- Ru(0001)-(2×2) with 0.25 ML of O in hcp sites, Cl atom (bonded to 2 Ru of the surface) of reacted MoO2Cl2 (split into ClMoO2 (on O and Ru) and Cl (on Ru)), surface coverage 0.99 nm⁻²: r2SCAN+rVV10 (remark: other products may be lower) bond length Cl-Ru (to the surface) 2.44 Å, height above the adsorbate-free surface's top heavy atom 1.0 Å
- bare (110) face of RuAl, Cl atom (bonded to Ru of the surface) of intact adsorbed SOCl2, surface coverage 1.00 nm⁻²: r2SCAN+rVV10 (remark: partly dissociated, with a bond stretched by over 18%; at best metastable, as a reacted form is lower) bond length Cl-Ru (to the surface) 2.37 Å, height above the adsorbate-free surface's top heavy atom 2.4 Å